DFT-r2SCAN gives rhombohedral BeGaAsTe in R3m an energy of formation of -0.45 eV/atom. DFT-r2SCAN predicts that rhombohedral SrCoF6 in R-3 has an energy of formation of -2.80 eV/atom. DFT-r2SCAN gives cubic RbBaLaWO6 in F-43m an energy of formation of -2.90 eV/atom. r²SCAN+rVV10 gives monoclinic Co2O2(SO4)·3H2O in Cc (no spin) an energy of formation of -1.20 eV/atom. r²SCAN+rVV10 gives orthorhombic K2PdClF3 in Amm2 an energy of formation of -2.22 eV/atom. DFT-PBE predicts that cubic LiTaF6 in Fm-3m has an energy of formation of -3.26 eV/atom. r²SCAN+rVV10 gives orthorhombic Cu2MnCl6 in Pnnm an energy of formation of -1.06 eV/atom. DFT-r2SCAN gives orthorhombic TbAu3Cd3 in Fmm2 an energy of formation of -0.46 eV/atom. Measurements on VBr3 (R-3) find a formation enthalpy of -107 kcal/mol (298 K). r²SCAN+U predicts that VBr3 in R-3c has an energy of formation of -0.94 eV/atom. r²SCAN+rVV10 gives rhombohedral As2TeSe2 in R3m an energy of formation of -0.07 eV/atom. DFT-HSE06 gives cubic Pb2ScTaO6 an energy of formation of -2.39 eV/atom. Experiment gives Ba5I2O12 (phase not stated) a formation enthalpy of -944.7 kcal/mol (298 K). DFT-PBE gives rhombohedral Ba5I2O12 in R-3m (no spin) an energy of formation of -1.80 eV/atom.